{"compound": "magnesium platinum gallium oxide (Mg2PtGaO6)", "space_group": "R3", "system": "substitutional cadmium impurity at the gallium site (Cd_Ga), 1 of 4 replaced", "method": "HSE06", "substitution energy E_sub [eV]": 3.99}
{"compound": "HfZrGe2As2", "space_group": "P4mm", "method": "HSE12", "D(E) averaged from about 0.4 eV below to about 0.4 eV above E_F [states/eV per atom]": 0.238}
{"compound": "HfMnIr2Co2Al2", "space_group": "P-4m2", "system": "neutral Hf vacancy, 32-atom cell, from the pure elements", "method": "r²SCAN", "E_f [eV]": 4.91}
{"compound": "cobalt metal (Co)", "space_group": "Fm-3m", "system": "scandium substitutional (Sc_Co), 1 of 27 replaced", "method": "r²SCAN", "remark": "doubtful", "total spin moment per cell [μB]": 46.2}
{"compound": "indium gallium zinc oxide (InGaZnO4)", "space_group": "R3m", "system": "substitutional hydrogen impurity at the gallium site (H_Ga), 1 of 4 replaced", "method": "vdW-DF2", "total spin moment per cell [μB]": 2, "largest on-site spin moment [μB]": 0.209}
{"compound": "cobalt silicide (Co3Si)", "space_group": "Cmcm", "system": "(100) face, t_film = 9.3 Å", "method": "BLYP", "remark": "doubtful: it includes the strain energy of another functional's geometry", "specific surface energy [J m-2]": 2.17}
{"compound": "magnesium cadmium zinc oxide (Mg3Cd3Zn2O8)", "space_group": "Amm2", "system": "neutral antisite magnesium on the cadmium sublattice (Mg_Cd) (site 2 of 2), pure-element reservoirs, 32-atom supercell", "method": "PET-OMat-S (machine-learned potential)", "E_f [eV]": -3.13}
{"compound": "intermetallic LaNiGa3", "space_group": "I4mm", "method": "BEEF-vdW", "D(E) averaged from about 0.4 eV below to about 0.4 eV above E_F [states/eV per atom]": 0.525}
{"compound": "vacancy-ordered double perovskite caesium zirconium chloride", "system": "(110) face, t_film = 14.6 Å", "method": "HSE06", "specific surface energy [J m-2]": 0.08}
{"compound": "hafnium molybdenum silicide (Hf2MoSi2)", "space_group": "P4/mbm", "method": "PET-OMat-S (machine-learned potential)", "arithmetic mean of the Voigt and Reuss shear moduli [GPa]": 111.8, "Hill Young's modulus E_H [GPa]": 274.6, "elastic stiffness constant C11 [GPa]": 324.0, "elastic stiffness constant C12 [GPa]": 114.9, "elastic stiffness constant C13 [GPa]": 100.3, "elastic stiffness constant C33 [GPa]": 249.8}
{"compound": "intermetallic RbK2Bi", "space_group": "P-6m2", "system": "(11-20) face, t_film = 15.4 Å", "method": "r²SCAN", "specific surface energy [J m-2]": 0.27}
{"compound": "intermetallic Ru3CoNi2Al6", "space_group": "Amm2", "system": "substitutional gold impurity at the ruthenium site (Au_Ru) (next to 8 Al, 2 Co, 1 Ni and 3 Ru), 1 of 6 replaced", "method": "r2SCAN+SOC", "D(E) averaged from about 0.4 eV below to about 0.4 eV above E_F [states/eV per atom]": 0.345}
{"compound": "In3Al3GaP2As5", "space_group": "Cm", "method": "PBEsol", "bulk elastic modulus [GPa]": 67}
{"compound": "Cs2CuMnI3Cl3", "space_group": "Fmm2", "method": "PBEsol+SOC", "largest on-site spin moment [μB]": 4.107, "largest orbital moment magnitude on any atom [μB]": 0.015}
{"compound": "Sn3Br2I4", "space_group": "P-3m1", "system": "substitutional silver impurity at the tin site (Ag_Sn) (next to 3 Br and 3 I), 1 of 12 replaced", "method": "LDA", "calculated largest energy gap near the Fermi level [eV]": 1.681, "calculated HOMO-LUMO energy gap ΔE_HL [eV]": 0.000}
{"compound": "ordered SrAl0.25In0.75", "space_group": "Pm", "method": "WC", "D(E) averaged from about 0.4 eV below to about 0.4 eV above E_F [states/eV per atom]": 0.400}